First-principles data

1. Mn<sub>2</sub>NiBe (P4mm, tetragonal): r2SCAN+rVV10 magnetization M 0.00 Bohr magnetons per atom